Relaxed structures from a DFT study of Be on Al's site next to Hf on Al's site in AlN (P63mc)

They can include metastable forms and reference structures, such as a clean host or a free molecule. Learned potentials proposed many of the starting structures, and made any amorphous part.

A periodic cell (Al148BeHfN150, charge +1, net moment 1 μB), relaxed in DD-r2SCAN (23.6% exact exchange):
300
Lattice="15.468 0 0 -7.734 13.3956 0 0 0 14.8518" pbc="T T T"
Al 0.031 1.844 0.003
Al 3.101 1.791 -0.001
Al 1.554 4.479 0.001
Al 10.816 4.472 0
Al 3.084 7.132 0.001
Al 9.286 7.13 0.001
Al 7.761 9.77 0.003
Al -6.128 12.503 0.002
Al -3.071 12.505 -0.001
N -0.003 1.787 1.891
N 3.091 1.786 1.89
N 6.187 1.786 1.89
N 9.28 1.788 1.887
N 12.377 1.792 1.885
N -1.546 4.466 1.888
N 1.547 4.466 1.892
N 4.64 4.465 1.889
N 7.731 4.465 1.887
N 10.825 4.467 1.892
N -3.095 7.145 1.889
N 0 7.143 1.887
N 3.093 7.144 1.892
N 6.186 7.144 1.888
N 9.279 7.143 1.891
N -4.642 9.824 1.89
N -1.548 9.825 1.89
N 1.545 9.821 1.885
N 4.641 9.82 1.888
N 7.734 9.824 1.891
N -6.186 12.502 1.889
N -3.095 12.505 1.89
N -0.006 12.504 1.888
N 6.186 12.502 1.959
N 3.097 12.502 2.144
Al 1.55 0.896 2.482
Al 4.641 0.895 2.475
Al 7.732 0.894 2.474
Al 13.92 0.929 2.516
Al 10.824 0.955 2.493
Al 0.002 3.582 2.48
Al 3.094 3.573 2.476
Al 6.186 3.572 2.474
Al 9.274 3.578 2.471
Al 12.375 3.588 2.477
Al 4.639 6.248 2.475
Al 7.733 6.249 2.474
Al -1.547 6.255 2.473
Al 1.545 6.252 2.477
Al 10.828 6.253 2.477
Al -3.093 8.93 2.474
Al -0.005 8.925 2.469
Al 3.085 8.924 2.48
Al 6.19 8.919 2.479
Al 9.287 8.924 2.481
Al -4.632 11.608 2.479
Al -1.553 11.61 2.473
Al 1.489 11.579 2.487
Al 4.667 11.556 2.544
Al 7.769 11.593 2.511
N 1.543 0.892 4.371
N 4.639 0.893 4.365
N 7.734 0.894 4.364
N 10.83 0.898 4.38
N 13.92 0.897 4.388
N -0.001 3.571 4.369
N 3.093 3.572 4.365
N 6.186 3.573 4.364
N 9.279 3.572 4.362
N 12.374 3.571 4.367
N -1.548 6.252 4.363
N 1.545 6.251 4.366
N 4.64 6.251 4.365
N 7.733 6.251 4.364
N 10.827 6.252 4.366
N -3.095 8.931 4.364
N 0 8.93 4.361
N 3.095 8.931 4.369
N 6.186 8.932 4.37
N 9.279 8.931 4.369
N -4.642 11.61 4.368
N -1.548 11.61 4.363
N 1.543 11.608 4.375
N 4.645 11.601 4.407
N 7.738 11.608 4.385
Al 6.185 1.788 4.949
Al 7.732 4.465 4.95
Al -3.094 7.145 4.95
Al -0.002 7.144 4.949
Al -1.548 9.823 4.948
Al 0.005 1.792 4.967
Al 3.095 1.788 4.952
Al 9.272 1.791 4.956
Al 12.376 1.795 4.973
Al -1.547 4.469 4.953
Al 1.548 4.466 4.951
Al 4.64 4.465 4.95
Al 10.824 4.467 4.95
Al 3.092 7.14 4.951
Al 6.187 7.14 4.952
Al 9.28 7.142 4.951
Al -4.639 9.823 4.953
Al 1.544 9.816 4.956
Al 4.639 9.807 4.977
Al 7.735 9.818 4.966
Al -6.181 12.504 4.967
Al -3.093 12.504 4.951
Al -0.008 12.507 4.955
Al 3.088 12.504 4.968
Al 6.195 12.506 4.977
N 3.093 1.786 6.841
N 6.186 1.787 6.839
N 9.278 1.787 6.842
N -1.548 4.467 6.841
N 1.546 4.465 6.841
N 4.64 4.465 6.84
N 7.733 4.465 6.84
N 10.826 4.465 6.84
N -3.095 7.145 6.84
N -0.002 7.145 6.839
N 3.093 7.143 6.84
N 6.187 7.143 6.841
N 9.279 7.144 6.841
N -4.641 9.823 6.842
N -1.548 9.824 6.838
N 1.545 9.822 6.842
N -3.095 12.503 6.84
N -0.002 12.504 6.841
N -0.002 1.786 6.855
N 12.376 1.787 6.857
N 4.639 9.821 6.86
N 7.733 9.825 6.855
N -6.189 12.502 6.855
N 3.093 12.502 6.854
N 6.188 12.504 6.862
Al 1.551 0.896 7.43
Al 4.641 0.894 7.425
Al 7.73 0.895 7.426
Al 10.821 0.897 7.428
Al 13.921 0.894 7.445
Al -0.001 3.578 7.427
Al 3.094 3.573 7.425
Al 6.186 3.572 7.425
Al 9.278 3.574 7.426
Al 12.373 3.58 7.428
Al 4.639 6.249 7.425
Al 7.733 6.249 7.426
Al -1.548 6.254 7.425
Al 1.544 6.251 7.424
Al 10.827 6.252 7.424
Al -3.093 8.93 7.425
Al -0.004 8.929 7.425
Al 3.087 8.925 7.429
Al 6.188 8.923 7.432
Al 9.284 8.927 7.427
Al -4.637 11.607 7.428
Al -1.549 11.608 7.424
Al 1.54 11.607 7.425
Al 4.64 11.609 7.441
Al 7.734 11.609 7.444
N 1.55 0.895 9.318
N 4.64 0.893 9.316
N 7.732 0.894 9.316
N 10.821 0.896 9.314
N 13.919 0.89 9.345
N -0.002 3.577 9.316
N 3.093 3.573 9.316
N 6.186 3.572 9.316
N 9.279 3.573 9.316
N 12.372 3.578 9.316
N 7.733 6.25 9.317
N -1.548 6.253 9.316
N 1.544 6.252 9.314
N 4.639 6.25 9.316
N 10.827 6.252 9.314
N -3.094 8.93 9.315
N -0.003 8.93 9.315
N 3.087 8.927 9.316
N 6.187 8.924 9.319
N 9.283 8.928 9.316
N -4.638 11.608 9.317
N -1.549 11.608 9.313
N 1.54 11.607 9.312
N 4.641 11.611 9.341
N 7.729 11.611 9.345
Al 0.01 1.796 9.892
Al 3.098 1.789 9.901
Al 6.186 1.787 9.9
Al 9.274 1.789 9.9
Al 12.361 1.796 9.891
Al -1.549 4.47 9.9
Al 1.548 4.468 9.897
Al 4.64 4.465 9.9
Al 7.732 4.464 9.901
Al 10.823 4.469 9.899
Al -3.095 7.145 9.899
Al -0.002 7.145 9.9
Al 3.091 7.139 9.898
Al 6.186 7.138 9.903
Al 9.281 7.141 9.898
Al -4.638 9.822 9.899
Al -1.548 9.824 9.9
Al 1.541 9.822 9.898
Al 4.636 9.808 9.89
Al 7.735 9.81 9.894
Al -6.176 12.507 9.894
Al -3.091 12.504 9.899
Al -0.006 12.503 9.896
Al 3.077 12.507 9.885
Al 6.184 12.502 9.925
N 0.013 1.799 11.781
N 3.096 1.788 11.793
N 6.186 1.788 11.79
N 9.277 1.786 11.792
N 12.357 1.799 11.78
N -1.549 4.467 11.793
N 1.55 4.468 11.788
N 4.64 4.465 11.791
N 7.733 4.464 11.793
N 10.821 4.468 11.789
N -3.096 7.145 11.791
N -0.001 7.146 11.792
N 3.091 7.138 11.787
N 6.186 7.141 11.796
N 9.28 7.139 11.789
N -4.641 9.823 11.792
N -1.548 9.825 11.791
N 1.543 9.824 11.789
N 4.633 9.803 11.779
N 7.735 9.806 11.784
N -6.173 12.508 11.785
N -3.089 12.505 11.79
N -0.007 12.505 11.785
N 3.07 12.509 11.771
N 6.18 12.502 11.876
Al 13.919 0.952 12.319
Al 4.58 11.578 12.318
Al 7.777 11.582 12.328
Al 1.553 0.898 12.37
Al 4.643 0.894 12.374
Al 7.729 0.894 12.374
Al 10.819 0.895 12.369
Al 0.005 3.588 12.371
Al 3.095 3.575 12.374
Al 6.186 3.572 12.375
Al 9.278 3.571 12.377
Al 12.365 3.587 12.372
Al 4.637 6.248 12.375
Al 7.734 6.248 12.375
Al -1.548 6.256 12.375
Al 1.544 6.252 12.373
Al 10.827 6.252 12.373
Al -3.091 8.93 12.375
Al -0.003 8.931 12.377
Al 3.08 8.916 12.369
Al 6.183 8.924 12.371
Al 9.289 8.918 12.371
Al -4.625 11.608 12.372
Al -1.546 11.61 12.376
Al 1.526 11.607 12.369
N 13.919 1.04 14.219
N 7.836 11.546 14.228
N 4.44 11.566 14.219
N 10.834 0.81 14.273
N 1.541 0.892 14.268
N 4.641 0.894 14.267
N 7.731 0.894 14.264
N 0.009 3.602 14.263
N 3.093 3.574 14.267
N 6.186 3.572 14.266
N 9.286 3.553 14.27
N 12.358 3.588 14.264
N 7.733 6.25 14.268
N -1.547 6.258 14.266
N 1.543 6.253 14.264
N 4.637 6.251 14.267
N 10.828 6.25 14.265
N -3.087 8.93 14.266
N 0.007 8.942 14.267
N 3.069 8.903 14.259
N 6.173 8.95 14.27
N 9.297 8.91 14.264
N -4.611 11.606 14.264
N -1.53 11.613 14.267
N 1.579 11.645 14.264
Be 3.012 12.497 14.403
Al 9.291 1.749 14.843
Al 6.19 1.787 14.85
Al 12.319 1.817 14.845
Al -1.551 4.475 14.848
Al 7.735 4.456 14.848
Al -3.093 7.146 14.85
Al 6.182 7.141 14.848
Al 0.002 7.153 14.847
Al -1.541 9.827 14.849
Al 4.579 9.792 14.846
Al 1.556 9.854 14.839
Al 0.026 12.509 14.845
Hf 6.131 12.502 14.766
Al 4.642 4.464 14.85
Al -4.629 9.818 14.85

A periodic cell (Al148BeHfN150), relaxed in DD-r2SCAN (23.6% exact exchange):
300
Lattice="15.468 0 0 -7.734 13.3956 0 0 0 14.8518" pbc="T T T"
N 1.553 9.656 1.839
N -0.143 12.593 1.839
N 3.246 12.591 1.819
N 0.008 1.792 1.89
N 3.088 1.79 1.89
N 6.161 1.817 1.886
N 9.279 1.783 1.894
N 12.403 1.818 1.889
N -1.544 4.466 1.889
N 1.547 4.46 1.89
N 4.638 4.465 1.889
N 7.733 4.467 1.891
N 10.828 4.468 1.891
N -3.094 7.145 1.891
N -0.012 7.112 1.886
N 3.106 7.108 1.886
N 6.187 7.144 1.891
N 9.281 7.145 1.89
N -4.642 9.824 1.891
N -1.542 9.828 1.889
N 4.635 9.825 1.894
N 7.736 9.824 1.891
N -6.186 12.506 1.889
N -3.129 12.51 1.886
N 6.228 12.513 1.889
Hf 1.576 11.628 2.289
Al 1.546 0.895 2.473
Al 4.628 0.901 2.473
Al 10.869 0.939 2.45
Al 13.932 0.901 2.469
Al 7.698 0.957 2.473
Al 0 3.572 2.473
Al 3.092 3.572 2.474
Al 6.18 3.589 2.477
Al 9.282 3.576 2.47
Al 12.382 3.585 2.474
Al -1.556 6.238 2.476
Al 1.547 6.238 2.473
Al 4.65 6.239 2.477
Al 7.735 6.253 2.473
Al 10.825 6.252 2.474
Al -3.099 8.928 2.473
Al -0.028 8.874 2.473
Al 3.131 8.869 2.473
Al 6.191 8.931 2.47
Al 9.279 8.929 2.474
Al -4.657 11.61 2.476
Al -1.611 11.615 2.473
Al 4.7 11.624 2.45
Al 7.748 11.611 2.473
N 1.548 0.893 4.367
N 4.64 0.894 4.366
N 7.73 0.898 4.361
N 10.831 0.899 4.354
N 13.924 0.896 4.364
N 0 3.574 4.367
N 3.094 3.573 4.367
N 6.187 3.576 4.369
N 9.28 3.574 4.363
N 12.375 3.578 4.367
N -1.548 6.252 4.368
N 1.547 6.252 4.366
N 4.642 6.251 4.369
N 7.734 6.252 4.365
N 10.827 6.253 4.366
N -3.092 8.932 4.365
N -0.001 8.928 4.361
N 3.095 8.926 4.361
N 6.188 8.931 4.363
N 9.282 8.931 4.366
N -4.641 11.609 4.368
N -1.55 11.611 4.361
N 1.549 11.612 4.371
N 4.647 11.611 4.354
N 7.739 11.609 4.367
Al 9.284 1.789 4.946
Al 12.379 1.792 4.947
Al 10.828 4.467 4.95
Al 4.644 9.826 4.946
Al 7.735 9.824 4.95
Al 6.194 12.506 4.947
Al 0.001 1.787 4.95
Al 3.092 1.788 4.951
Al 6.182 1.792 4.956
Al -1.547 4.465 4.953
Al 1.546 4.464 4.951
Al 4.64 4.466 4.954
Al 7.735 4.468 4.951
Al -3.095 7.145 4.951
Al -0.001 7.139 4.955
Al 3.095 7.139 4.956
Al 6.189 7.146 4.951
Al 9.281 7.145 4.951
Al -4.642 9.824 4.951
Al -1.548 9.824 4.953
Al 1.548 9.804 4.96
Al -6.188 12.504 4.953
Al -3.1 12.506 4.955
Al -0.017 12.515 4.96
Al 3.118 12.518 4.954
N 0 1.787 6.841
N 3.094 1.787 6.841
N 6.188 1.786 6.845
N 9.28 1.784 6.838
N 12.374 1.787 6.838
N -1.547 4.466 6.843
N 1.546 4.466 6.841
N 4.64 4.466 6.844
N 7.734 4.466 6.841
N 10.827 4.466 6.841
N -3.094 7.146 6.842
N 0 7.147 6.845
N 3.093 7.147 6.845
N 6.187 7.146 6.842
N 9.28 7.145 6.841
N -4.64 9.824 6.842
N -1.544 9.826 6.844
N 1.547 9.824 6.841
N 4.638 9.825 6.838
N 7.733 9.824 6.841
N -6.187 12.503 6.843
N -3.092 12.502 6.845
N -0.001 12.504 6.841
N 3.094 12.504 6.837
N 6.186 12.503 6.838
Al 1.545 0.894 7.427
Al 4.639 0.894 7.428
Al 7.736 0.894 7.435
Al 10.829 0.895 7.429
Al 13.92 0.893 7.427
Al -0.001 3.572 7.427
Al 3.093 3.573 7.427
Al 6.188 3.574 7.428
Al 9.281 3.571 7.426
Al 12.373 3.571 7.427
Al -1.549 6.251 7.428
Al 1.546 6.251 7.428
Al 4.642 6.252 7.428
Al 7.734 6.252 7.427
Al 10.826 6.251 7.426
Al -3.095 8.931 7.427
Al 0.001 8.932 7.436
Al 3.095 8.933 7.435
Al 6.186 8.932 7.426
Al 9.279 8.931 7.427
Al -4.642 11.61 7.428
Al -1.546 11.611 7.436
Al 1.548 11.611 7.43
Al 4.641 11.611 7.429
Al 7.732 11.611 7.427
N 1.545 0.894 9.316
N 4.639 0.894 9.316
N 7.736 0.889 9.327
N 10.827 0.89 9.315
N 13.919 0.893 9.316
N -0.001 3.572 9.316
N 3.093 3.573 9.316
N 6.187 3.573 9.316
N 9.28 3.57 9.316
N 12.372 3.57 9.317
N -1.548 6.251 9.317
N 1.546 6.251 9.316
N 4.64 6.253 9.317
N 7.733 6.251 9.317
N 10.826 6.251 9.317
N -3.094 8.931 9.316
N 0.004 8.934 9.327
N 3.09 8.936 9.327
N 6.184 8.933 9.316
N 9.279 8.931 9.317
N -4.642 11.61 9.317
N -1.543 11.613 9.328
N 1.545 11.61 9.317
N 4.636 11.612 9.315
N 7.73 11.611 9.317
Al -0.003 1.785 9.902
Al 3.091 1.787 9.901
Al 6.186 1.787 9.901
Al 9.287 1.784 9.91
Al 12.37 1.782 9.908
Al -1.549 4.463 9.901
Al 1.545 4.464 9.901
Al 4.64 4.466 9.9
Al 7.735 4.465 9.903
Al 10.827 4.463 9.903
Al -3.096 7.144 9.902
Al -0.001 7.143 9.902
Al 3.093 7.145 9.901
Al 6.187 7.147 9.903
Al 9.28 7.145 9.902
Al -4.643 9.823 9.902
Al -1.549 9.823 9.903
Al 1.548 9.835 9.925
Al 4.641 9.831 9.91
Al 7.731 9.825 9.903
Al -6.192 12.503 9.902
Al -3.096 12.505 9.902
Al 0.009 12.499 9.925
Al 3.09 12.501 9.915
Al 6.181 12.503 9.908
N -0.002 1.786 11.79
N 3.091 1.786 11.791
N 6.183 1.788 11.788
N 9.287 1.784 11.796
N 12.37 1.78 11.795
N -1.55 4.462 11.791
N 1.545 4.464 11.791
N 4.639 4.465 11.789
N 7.736 4.464 11.793
N 10.826 4.464 11.792
N -3.096 7.143 11.792
N -0.002 7.141 11.79
N 3.092 7.141 11.788
N 6.186 7.148 11.793
N 9.28 7.145 11.793
N -4.643 9.823 11.792
N -1.553 9.821 11.79
N 1.547 9.837 11.827
N 4.641 9.832 11.796
N 7.732 9.824 11.792
N -6.192 12.503 11.791
N -3.098 12.504 11.79
N 0.011 12.497 11.827
N 3.084 12.498 11.796
N 6.179 12.503 11.795
Al 1.543 0.893 12.375
Al 4.638 0.895 12.374
Al 7.735 0.905 12.37
Al 10.83 0.874 12.416
Al 13.917 0.892 12.38
Al -0.003 3.57 12.375
Al 3.092 3.572 12.375
Al 6.186 3.575 12.373
Al 9.283 3.567 12.382
Al 12.371 3.564 12.378
Al -1.551 6.246 12.374
Al 1.546 6.25 12.374
Al 10.825 6.248 12.377
Al 4.641 6.251 12.373
Al 7.733 6.252 12.377
Al -3.099 8.928 12.376
Al -0.007 8.927 12.37
Al 3.104 8.927 12.37
Al 6.183 8.937 12.382
Al 9.276 8.931 12.377
Al -4.647 11.61 12.374
Al -1.554 11.606 12.37
Al 4.624 11.623 12.416
Al 7.724 11.612 12.378
Al 1.571 11.625 12.466
N 10.833 0.846 14.287
N 1.546 0.894 14.266
N 4.636 0.895 14.266
N 7.723 0.916 14.254
N 13.926 0.897 14.267
N 0 3.572 14.266
N 3.093 3.573 14.266
N 6.184 3.579 14.262
N 9.282 3.561 14.273
N 12.371 3.564 14.266
N -1.554 6.244 14.264
N 1.546 6.248 14.266
N 4.644 6.247 14.262
N 10.824 6.248 14.268
N 7.732 6.251 14.268
N -3.099 8.928 14.269
N -0.015 8.916 14.256
N 3.107 8.911 14.253
N 6.178 8.939 14.272
N 9.276 8.931 14.268
N -4.651 11.609 14.264
N -1.568 11.605 14.256
N 4.601 11.639 14.287
N 7.724 11.612 14.266
N 1.566 11.622 14.402
Al 3.089 1.788 14.85
Al 6.179 1.799 14.845
Al 9.305 1.753 14.842
Al 12.36 1.76 14.844
Al -1.553 4.455 14.848
Al 1.545 4.462 14.85
Al 4.64 4.466 14.848
Al 7.737 4.461 14.848
Al 10.828 4.457 14.849
Al -3.097 7.14 14.849
Al -0.007 7.13 14.845
Al 3.1 7.133 14.845
Al 9.278 7.144 14.849
Al 6.184 7.15 14.848
Al -4.647 9.824 14.849
Al -1.551 9.822 14.842
Al 1.556 9.782 14.788
Al 7.726 9.829 14.849
Al 4.623 9.863 14.842
Al -6.2 12.504 14.848
Al -3.11 12.505 14.845
Al -0.033 12.533 14.788
Al 6.157 12.505 14.844
Be 3.18 12.553 14.84
Al -0.003 1.785 14.85

A periodic cell (Al148BeHfN150, charge -1, net moment 1 μB), relaxed in DD-r2SCAN (23.6% exact exchange):
300
Lattice="15.468 0 0 -7.734 13.3956 0 0 0 14.8518" pbc="T T T"
Al -0.006 1.785 0.002
Al 3.095 1.786 0.002
Al 6.196 1.79 0.011
Al 12.347 1.754 0.009
Al -1.555 4.454 0.001
Al 1.546 4.463 0.003
Al 4.644 4.464 0.001
Al -3.097 7.14 -0.001
Al -0.006 7.136 0.001
Al 3.099 7.14 0.001
Al 6.184 7.151 -0.001
N 3.319 12.598 1.735
N -0.216 12.59 1.76
N 0.005 1.791 1.893
N 3.095 1.788 1.892
N 6.192 1.803 1.902
N 9.28 1.826 1.857
N 12.378 1.808 1.904
N -1.548 4.462 1.892
N 1.548 4.46 1.893
N 4.644 4.461 1.892
N 7.732 4.477 1.89
N 10.83 4.477 1.891
N -3.096 7.144 1.892
N -0.016 7.113 1.89
N 3.109 7.111 1.89
N 6.189 7.144 1.892
N 9.28 7.147 1.89
N 1.547 9.667 1.875
N -4.644 9.822 1.891
N -1.55 9.819 1.887
N 4.64 9.82 1.893
N 7.737 9.823 1.891
N -6.185 12.505 1.889
N -3.141 12.506 1.884
N 6.242 12.511 1.887
Hf 1.583 11.761 2.247
Al 4.704 11.623 2.44
Al 1.547 0.895 2.472
Al 4.649 0.898 2.471
Al 7.77 0.897 2.498
Al 10.807 0.895 2.476
Al 13.916 0.899 2.468
Al -0.002 3.572 2.475
Al 3.096 3.571 2.475
Al 6.192 3.574 2.478
Al 9.281 3.582 2.464
Al 12.373 3.574 2.475
Al -1.556 6.238 2.477
Al 1.547 6.246 2.474
Al 4.65 6.239 2.477
Al 7.734 6.255 2.474
Al 10.825 6.253 2.475
Al -3.097 8.928 2.473
Al -0.013 8.891 2.481
Al 3.11 8.889 2.48
Al 6.187 8.931 2.47
Al 9.279 8.929 2.474
Al -4.658 11.609 2.477
Al -1.612 11.611 2.459
Al 7.75 11.611 2.475
N 4.644 11.615 4.348
N 1.549 0.893 4.366
N 4.639 0.894 4.368
N 7.721 0.91 4.395
N 10.843 0.911 4.387
N 13.927 0.896 4.366
N 0.001 3.574 4.368
N 3.095 3.573 4.368
N 6.186 3.579 4.372
N 9.281 3.576 4.363
N 12.377 3.582 4.371
N -1.55 6.25 4.37
N 1.547 6.249 4.369
N 4.644 6.248 4.37
N 7.735 6.254 4.367
N 10.827 6.255 4.368
N -3.093 8.932 4.366
N -0.007 8.918 4.371
N 3.102 8.915 4.37
N 6.189 8.932 4.365
N 9.282 8.931 4.366
N -4.64 11.609 4.37
N -1.544 11.613 4.354
N 1.557 11.577 4.416
N 7.74 11.609 4.369
Al 0.002 1.786 4.948
Al 3.094 1.786 4.948
Al 7.736 4.466 4.949
Al 10.827 4.466 4.948
Al -4.64 9.824 4.95
Al -1.542 9.827 4.948
Al 4.639 9.83 4.941
Al 7.734 9.824 4.949
Al -3.09 12.505 4.949
Al 0.017 12.51 4.944
Al 3.093 12.513 4.946
Al 6.187 12.506 4.943
Al 6.182 1.793 4.958
Al 9.285 1.786 4.951
Al 12.383 1.794 4.951
Al -1.547 4.466 4.953
Al 1.547 4.464 4.951
Al 4.641 4.465 4.953
Al -3.094 7.145 4.951
Al -0.002 7.138 4.955
Al 3.097 7.137 4.956
Al 6.188 7.147 4.95
Al 9.281 7.146 4.95
Al 1.551 9.802 4.952
Al -6.186 12.504 4.952
N 0.003 1.787 6.841
N 3.092 1.787 6.84
N 9.281 1.789 6.846
N 12.382 1.791 6.845
N -1.545 4.466 6.844
N 1.547 4.465 6.843
N 4.639 4.466 6.845
N 7.735 4.468 6.842
N 10.828 4.467 6.841
N -3.093 7.145 6.842
N -0.001 7.141 6.847
N 3.095 7.141 6.847
N 6.187 7.146 6.842
N 9.281 7.146 6.842
N -4.641 9.823 6.841
N -1.545 9.825 6.844
N 1.548 9.809 6.849
N 4.64 9.825 6.838
N 7.734 9.824 6.841
N -6.187 12.504 6.843
N -3.092 12.502 6.842
N -0.003 12.502 6.842
N 3.1 12.504 6.841
N 6.189 12.503 6.836
N 6.182 1.79 6.851
Al 1.547 0.894 7.426
Al 4.639 0.894 7.425
Al 7.735 0.891 7.424
Al 10.832 0.893 7.42
Al 13.923 0.893 7.425
Al 0 3.571 7.427
Al 3.094 3.572 7.427
Al 6.188 3.575 7.426
Al 9.282 3.572 7.425
Al 12.375 3.572 7.426
Al 1.547 6.25 7.429
Al -1.547 6.25 7.428
Al 4.642 6.251 7.428
Al 7.734 6.253 7.426
Al 10.827 6.251 7.425
Al -3.093 8.931 7.424
Al 0.003 8.929 7.432
Al 3.095 8.93 7.431
Al 6.185 8.933 7.424
Al 9.28 8.931 7.426
Al -4.64 11.61 7.423
Al -1.542 11.612 7.43
Al 1.549 11.605 7.412
Al 4.64 11.611 7.425
Al 7.732 11.611 7.424
N 1.546 0.894 9.316
N 4.637 0.894 9.313
N 7.735 0.889 9.32
N 10.83 0.891 9.309
N 13.923 0.893 9.314
N 0 3.572 9.318
N 3.093 3.572 9.318
N 6.187 3.575 9.315
N 9.281 3.574 9.314
N 12.374 3.572 9.316
N -1.548 6.251 9.319
N 1.547 6.25 9.319
N 4.641 6.252 9.318
N 7.733 6.253 9.316
N 10.827 6.252 9.316
N -3.096 8.929 9.313
N 0.003 8.93 9.324
N 3.093 8.932 9.325
N 6.186 8.932 9.314
N 9.279 8.931 9.316
N -4.643 11.609 9.313
N -1.545 11.611 9.324
N 1.546 11.607 9.307
N 4.64 11.61 9.312
N 7.732 11.61 9.314
Al -0.003 1.785 9.904
Al 3.092 1.786 9.903
Al 6.186 1.786 9.893
Al 9.288 1.784 9.898
Al 12.372 1.782 9.902
Al -1.549 4.463 9.904
Al 1.546 4.464 9.904
Al 4.641 4.466 9.902
Al 7.735 4.465 9.901
Al 10.828 4.464 9.901
Al -3.095 7.144 9.901
Al 0 7.143 9.904
Al 3.093 7.146 9.903
Al 6.187 7.148 9.903
Al 9.28 7.145 9.902
Al -4.642 9.823 9.899
Al -1.548 9.82 9.897
Al 1.548 9.835 9.917
Al 4.64 9.829 9.906
Al 7.731 9.825 9.901
Al -6.191 12.503 9.9
Al -3.096 12.505 9.896
Al 0.012 12.498 9.914
Al 3.089 12.5 9.905
Al 6.182 12.503 9.904
N -0.001 1.786 11.793
N 3.092 1.787 11.793
N 6.181 1.79 11.778
N 9.288 1.787 11.78
N 12.373 1.782 11.786
N -1.549 4.462 11.793
N 1.546 4.465 11.794
N 4.639 4.466 11.791
N 7.733 4.466 11.789
N 10.829 4.466 11.788
N -3.096 7.143 11.791
N -0.001 7.142 11.792
N 3.092 7.143 11.791
N 6.187 7.148 11.793
N 9.28 7.145 11.791
N -4.643 9.823 11.789
N -1.552 9.815 11.782
N 1.547 9.838 11.817
N 4.64 9.828 11.79
N 7.732 9.824 11.79
N -6.192 12.504 11.789
N -3.102 12.506 11.781
N 0.01 12.496 11.816
N 3.085 12.497 11.784
N 6.183 12.505 11.788
Al 1.544 0.893 12.378
Al 4.642 0.895 12.376
Al 7.737 0.907 12.356
Al 10.83 0.875 12.403
Al 13.915 0.893 12.383
Al -0.002 3.57 12.379
Al 3.093 3.572 12.379
Al 6.188 3.571 12.376
Al 9.284 3.568 12.373
Al 12.371 3.561 12.381
Al -1.549 6.247 12.377
Al 10.826 6.248 12.377
Al 1.547 6.251 12.379
Al 4.641 6.252 12.377
Al 7.732 6.251 12.378
Al -3.097 8.928 12.376
Al -0.002 8.931 12.375
Al 3.099 8.932 12.377
Al 6.181 8.937 12.382
Al 9.276 8.931 12.377
Al -4.647 11.611 12.373
Al -1.558 11.603 12.353
Al 4.627 11.621 12.404
Al 7.724 11.613 12.378
Al 1.573 11.624 12.467
N 7.726 0.921 14.227
N -1.587 11.594 14.226
N 1.547 0.895 14.268
N 4.643 0.895 14.268
N 10.834 0.855 14.261
N 13.923 0.898 14.27
N 0 3.573 14.269
N 3.094 3.573 14.269
N 6.186 3.575 14.265
N 9.282 3.572 14.257
N 12.371 3.562 14.269
N -1.553 6.244 14.266
N 1.546 6.249 14.27
N 4.643 6.247 14.265
N 10.824 6.249 14.267
N 7.731 6.253 14.267
N -3.101 8.925 14.266
N -0.012 8.919 14.259
N 3.101 8.917 14.259
N 6.178 8.937 14.271
N 9.275 8.93 14.267
N -4.654 11.608 14.261
N 4.619 11.632 14.262
N 7.728 11.612 14.264
N 1.559 11.626 14.392
Al 9.306 1.759 14.828
Al 7.739 4.46 14.849
Al 10.826 4.456 14.849
Al -4.646 9.824 14.849
Al -1.551 9.822 14.842
Al 1.553 9.795 14.836
Al 7.725 9.829 14.849
Al 4.621 9.865 14.843
Al -6.199 12.503 14.85
Al -3.109 12.502 14.845
Al -0.053 12.53 14.756
Al 6.158 12.503 14.845
Be 3.213 12.563 14.833
Al 9.278 7.143 14.85
